Simulation summary

crystal; space group; system; method; remark; result
diamond cubic Si; No. 227; nickel interstitial defect paired with indium on a lattice site (Niᵢ–In_Si), charge 0, spin 1/2, about Cs symmetry, nucleus: Si with 4 Si at 2.33 to 2.36 Å, 4.47 Å from the atom with the most spin, mean of 2 alike; DD-PBE0 on HSE06 geometries; -; Voronoi spin population of the atom 0.022 electrons
ZB GaAs; -; iron interstitial defect (Feᵢ), charge +1, spin 3/2, about C3v symmetry, nucleus: Ga with 4 As at 2.45 to 2.47 Å, 4.75 Å from the atom with the most spin, mean of 3 alike; r2SCAN on HSE06 geometries; -; Voronoi spin population of the atom 0.007 electrons
m-HfO₂; -; vacant oxygen site paired with a tungsten substitutional on hafnium (Va_O–W_Hf), charge +1, spin 1/2, on the O site with 4 Hf at a mean 2.20 Å, about C1 symmetry, nucleus: O with 1 W at 1.94 Å and 2 Hf at 2.13 to 2.16 Å, 1.94 Å from the atom with the most spin; r2SCAN on HSE06 geometries; -; Voronoi spin population of the atom 0.054 electrons
4H-SiC; No. 186; oxygen interstitial defect paired with a silicon-on-carbon antisite (Oᵢ–Si_C), 4H polytype, charge -1, spin 1/2, on the hexagonal site of C, about Cs symmetry, nucleus: Si with 4 C at 1.88 to 1.89 Å, 4.89 Å from the atom with the most spin; PBEsol on HSE06 geometries; this charge is never the stable one; Voronoi spin population of the atom 0.019 electrons
wurtzite AlN; -; iridium substitutional on aluminum (Ir_Al), charge +1, spin 1/2, about C1 symmetry, nucleus: Ir with 4 N at 1.97 to 2.06 Å, part of the defect and with the most spin; PBEsol on HSE06 geometries; -; Voronoi spin population of the atom 0.507 electrons
monoclinic ZrO₂; No. 14; cobalt substitutional on zirconium (Co_Zr), charge 0, spin 5/2, about C1 symmetry, nucleus: Zr with 7 O at 2.05 to 2.26 Å, 3.8 Å from the atom with the most spin; r2SCAN on HSE06 geometries; -; Voronoi spin population of the atom 0.011 electrons
hexagonal La₂O₃; -; vacant oxygen site paired with an aluminum substitutional on lanthanum (Va_O–Al_La), charge +1, spin 1/2, on the O site with 6 La at a mean 2.73 Å, about Cs symmetry, nucleus: La with 6 O at 2.34 to 2.70 Å, with the most spin; r2SCAN on HSE06 geometries; -; Voronoi spin population of the atom 0.181 electrons
θ-Al₂O₃; No. 12; silicon substitutional on aluminum paired with a hafnium substitutional on aluminum (Si_Al–Hf_Al), charge -1, spin 1/2, on the Al site with 4 O at a mean 1.77 Å and the Al site with 6 O at a mean 1.93 Å, about Cs symmetry, nucleus: Hf with 6 O at 2.03 to 2.35 Å, part of the defect and with the most spin; HSE06 hybrid DFT; -; "Voronoi spin population of the atom 0.306 electrons; s-orbital spin population in the atom's PAW sphere 0.003 electrons; p-projected spin magnetization within the atom's PAW sphere 0.007 electrons; d-orbital spin population in the atom's PAW sphere 0.221 electrons"
beta-Ga2O3; C2/m; Ca on Ga's site next to Ti on Ga's site, charge +1, spin 1/2, on the Ga site with 6 O at a mean 2.00 Å and the Ga site with 6 O at a mean 2.00 Å, about C1 symmetry, nucleus: Ca with 6 O at 2.14 to 2.30 Å, part of the defect, 2.3 Å from the atom with the most spin; HSE06 hybrid DFT; -; "Voronoi spin population of the atom -0.001 electrons; s-orbital spin population in the atom's PAW sphere -0.001 electrons; d-orbital spin population in the atom's PAW sphere -0.001 electrons"
zincblende GaP; -; cadmium substitutional on gallium paired with a cadmium substitutional on gallium (Cd_Ga–Cd_Ga), charge -1, spin 1/2, about C2v symmetry, nucleus: Ga with 4 P at 2.30 to 2.37 Å, 2.3 Å from the atom with the most spin, mean of 2 alike; PBEsol on HSE06 geometries; -; Voronoi spin population of the atom 0.003 electrons
ordered Hf₀.₅Zr₀.₅O₂; No. 7; vacant oxygen site paired with a lanthanum substitutional on hafnium (Va_O–La_Hf), polar orthorhombic phase, Hf and Zr in alternate (001) planes, charge -2, spin 1/2, on the O site with 2 Hf and 1 Zr at a mean 2.11 Å, about C1 symmetry, nucleus: Hf with 6 O at 2.06 to 2.27 Å, 3.36 Å from the atom with the most spin; PBEsol on HSE06 geometries; -; Voronoi spin population of the atom 0.096 electrons
diamond-cubic Ge; Fd-3m; C on Ge's site next to a vacancy of Ge, at the measured lattice, charge -2, spin 1, about Cs symmetry, nucleus: Ge with 3 Ge at 2.49 to 2.52 Å, 4.19 Å from the atom with the most spin, mean of 2 alike; r2SCAN on HSE06 geometries; -; Voronoi spin population of the atom 0.166 electrons